At the B1WC level, trigonal Al3PAs2 (P3m1) shows a volume of 21.8 Å³/atom.